DFT results

crystal	system	theory	remark	bond dissociation energy at 0 K [eV]
gas-phase dissociation SiMeCl → SiMe + Cl	-	PBE0-D3(BJ)//ωB97X-D3(BJ)	not checked against measurements	4.49
gas-phase dissociation ReO(NMe2) → ReO + NMe2	-	ωB97M-V//ωB97X-D3(BJ)	not checked against measurements; a ground state's spin is unsure; lacks the spin-orbit correction	3.87
the gas-phase dissociation SiH(OSiH3) → SiH + SiH3O	-	B2GP-PLYP-D3(BJ)//ωB97X-D3(BJ)	not checked against measurements	5.32
the gas-phase dissociation TeH(OSiMe3) → Te(OSiMe3) + H	-	ωB97M-V//ωB97X-D3(BJ)	not checked against measurements	2.56
cleavage of the Fe(CO)–F bond in gas-phase FeF(CO)	-	CCSD(T)//ωB97X-D3(BJ)	not checked against measurements; a ground state's spin is unsure	5.84
reaction Si(SH)2(g) → Si(SH)(g) + SH(g)	-	CCSD(T)//ωB97X-D3(BJ)	not checked against measurements	3.52
cleavage of the B(OH2)–Cl bond in gas-phase BCl(OH2)	-	B2GP-PLYP-D3(BJ)//ωB97X-D3(BJ)	not checked against measurements	5.07
the gas-phase dissociation TaCl(OH) → Ta(OH) + Cl	-	CCSD(T)//ωB97X-D3(BJ)	not checked against measurements; a ground state's spin is unsure; spin-contaminated	5.05
the gas-phase dissociation HfCl2(NH2)2 → HfCl(NH2)2 + Cl	-	B2GP-PLYP-D3(BJ)//ωB97X-D3(BJ)	not checked against measurements	5.41
cleavage of the CH2ICH2–H bond in gas-phase C2H5I	parent molecule: iodoethane	ωB97M-V//ωB97X-D3(BJ)	not checked against measurements	4.07
cleavage of the CClI–Cl bond in gas-phase CCl2I	-	r2SCAN-D4//ωB97X-D3(BJ)	not checked against measurements	3.15
gas-phase dissociation GaEt → Ga + C2H5	-	r2SCAN-D4//ωB97X-D3(BJ)	not checked against measurements	2.21
cleavage of the HfCl3–F bond in gas-phase HfFCl3	-	PBE0-D3(BJ)//ωB97X-D3(BJ)	not checked against measurements	6.71
gas-phase dissociation Sn(SMe)4 → Sn(SMe)3 + SMe	-	r2SCAN-D4//ωB97X-D3(BJ)	not checked against measurements	2.60
the gas-phase dissociation Ru(allyl)Cl(CO)3 → Ru(allyl)(CO)3 + Cl	-	B2GP-PLYP-D3(BJ)//ωB97X-D3(BJ)	not checked against measurements	3.47
reaction GeH(OH)2(g) → GeH(OH)(g) + OH(g)	-	CCSD(T)//ωB97X-D3(BJ)	not checked against measurements	2.74
gas-phase dissociation RuCp(SiH3)(CO)2 → RuCp(SiH3)(CO) + CO	-	PBE0-D3(BJ)//ωB97X-D3(BJ)	not checked against measurements	2.09
reaction BH(PH3)(g) → BH(g) + PH3(g)	-	PBE0-D3(BJ)//ωB97X-D3(BJ)	not checked against measurements	1.38
gas-phase dissociation InMe2(OMe) → InMe2 + OCH3	-	PBE0-D3(BJ)//ωB97X-D3(BJ)	not checked against measurements	3.17
the gas-phase dissociation HfCl4(NCMe) → HfCl4 + MeCN	NCMe: acetonitrile	ωB97M-V//ωB97X-D3(BJ)	not checked against measurements	0.74
gas-phase dissociation BMe → B + CH3	-	CCSD(T)//ωB97X-D3(BJ)	not checked against measurements	3.88
the gas-phase dissociation Ge(vinyl)2 → Ge(vinyl) + C2H3	-	r2SCAN-D4//ωB97X-D3(BJ)	not checked against measurements	3.01
cleavage of the In(OH)–H bond in gas-phase InH(OH)	-	CCSD(T)//ωB97X-D3(BJ)	not checked against measurements	0.81
gas-phase dissociation SnMe2(NH2) → SnMe(NH2) + CH3	-	B2GP-PLYP-D3(BJ)//ωB97X-D3(BJ)	not checked against measurements	1.13